CaMg14VO16 (Pmmm) by DFT (r2SCAN) -> slowest magnon speed 0.40 km/s
Sc3Au2Zn (P4/mmm) by DFT (r2SCAN) -> electric field gradient Vzz at Au -4.56 ×10²¹ V/m², EFG asymmetry (Au) 0.00, absolute value of the nuclear quadrupole coupling constant of gold 60.3 MHz, highest NQR transition frequency for Au 30.1 MHz
HfSnSi₂O₇ (C2, monoclinic), vanadium at the Hf position by r2SCAN with HSE06 band edges -> zero-phonon line energy E_ZPL for capture of a hole by the defect with charge -2 2.45 eV, reorganisation energy λ for hole capture by a centre of charge -2 1.08 eV, average phonon energy for hole capture in charge state -2 75 meV, lower bound to the Huang-Rhys S factor for hole capture at a centre in charge state -2 14.5, classical activation barrier to radiationless hole capture at a centre of charge -2 0.43 eV, peak emission energy Eem for hole capture at charge -2 (if radiative) 1.36 eV
ZrRu₄Al₃ (P4/mmm, tetragonal) by DFT (r2SCAN) -> lowest plasmon excitation energy 21.46 eV, width of the hyperbolic region 0.00 eV
NiIrO₄ (Cmmm, orthorhombic) by r2SCAN+U -> absolute value of the nuclear quadrupole coupling constant of iridium 568 MHz, highest NQR transition frequency for Ir 325 MHz
Sr₂ZnRhO₆ (P2₁/c, monoclinic) by DFT (r2SCAN) -> rms vibrational amplitude of Rh in the a direction at 298 K 0.060 Å, b-axis RMS displacement of Rh at 298 K 0.061 Å, root-mean-square displacement of rhodium along the c axis at 298 K 0.060 Å, rms vibrational amplitude of O in the a direction at 298 K 0.094 Å, b-axis RMS displacement of O at 298 K 0.100 Å, root-mean-square displacement of oxygen along the c axis at 298 K 0.095 Å
FePd6Cu (P4/mmm) by r2SCAN with spin–orbit coupling -> magnetocrystalline anisotropy coefficient -0.31 MJ/m³, magnetic anisotropy energy (MAE) -0.22 meV per magnetic atom
PdV4S8 (I-4m2) by DFT (r2SCAN) -> EFG asymmetry (V) 0.88
Co₅ZnGe₃ (P6₃/mcm, hexagonal) by r2SCAN with spin–orbit coupling -> magnetocrystalline anisotropy coefficient 0.72 MJ/m³, magnetic anisotropy energy (MAE) 0.095 meV per magnetic atom, magnetocrystalline anisotropy field μ₀H_A 3.6 T, hardness parameter κ 1.87, upper bound on (BH)_max 51 kJ/m³
Ba₂AuInO₄ (P4/mmm, tetragonal), holes by HSE06 with spin–orbit coupling -> Seebeck coefficient S at T = 300 K and doping concentration 1e+19 cm⁻³ 320 μV/K, Seebeck coefficient S at T = 300 K and doping concentration 1e+20 cm⁻³ 124 μV/K, Seebeck coefficient S at T = 300 K and doping concentration 1e+21 cm⁻³ 41 μV/K
Na₂HgGe₂S₆ (Cc, monoclinic) by DFT (r2SCAN) -> electric field gradient Vzz at Hg -6.39 ×10²¹ V/m², EFG asymmetry (Hg) 0.14, absolute value of the nuclear quadrupole coupling constant of mercury 59.8 MHz, highest NQR transition frequency for Hg 30.0 MHz
TiVMoMn (P4mm, tetragonal) by r2SCAN with spin–orbit coupling -> orbital magnetic moment of molybdenum with spins along the a axis -0.005 μ_B, orbital magnetic moment of manganese with spins along the a axis 0.009 μ_B
CuAl₂AsSe₂ (I4̄m2, tetragonal) by GW (G₀W₀@r2SCAN) -> calculated minimum direct energy gap 2.07 eV, calculated band-gap energy (incl. SOC) 2.04 eV, calculated spin-orbit-corrected direct band-gap energy 2.04 eV
CsKAgP (P2₁/m, monoclinic) by r2SCAN+rVV10 shifted to the HSE06 gap -> calculated onset energy in excess of the band gap Eg 0.20 eV, α_dir(589 nm) 5.6 per μm
In₂CrVO₆ (R3, rhombohedral) by r2SCAN+U -> one-dimensional rms displacement of In atoms at 0 K 0.033 Å, one-dimensional rms displacement of Cr atoms at 0 K 0.036 Å, one-dimensional rms displacement of V atoms at 0 K 0.037 Å, one-dimensional rms displacement of O atoms at 0 K 0.053 Å
CuAuAl₂O₄ (P6̄m2, hexagonal) by GW (G₀W₀@r2SCAN) -> calculated minimum direct energy gap 3.22 eV, Z factor at the valence band edge 0.74, quasiparticle weight at the conduction band minimum 0.75, calculated band-gap energy (incl. SOC) 2.30 eV, calculated spin-orbit-corrected direct band-gap energy 2.91 eV